Simulation summary

According to r2SCAN+rVV10, a self-trapped electron polaron in C₆H₄N₄O₃Zn in P2₁/c, #14 (remark: the carrier may be free) has a polaron stabilization energy of 0.36 eV, a trap level below the conduction band edge of 0.85 eV, a lattice deformation energy of 0.49 eV and a hopping barrier of 0.36 eV.
According to r2SCAN with HSE06 band edges, Ba₄MgSi₂N₆ in Fddd, #70 has a p-type pinning level above the valence band edge of 0.46 eV and an n-type doping limit below the CBM of -0.17 eV.
According to RPA+ on r2SCAN's orbitals, Ag diffusing interstitially in LaAlO₃ (LAO) (rhombohedral, charge state +2, unpaired electrons: 1) (remark: The program warned of lost_moment; this method missed its lab check) has an activation energy for 3D migration of 1.87 eV.
According to r2SCAN, Al₂Si₂O₇(11-1) in C2/c, #15 (terminated by 2 O over AlO) has a surface energy per unit area of 1.1 J m⁻².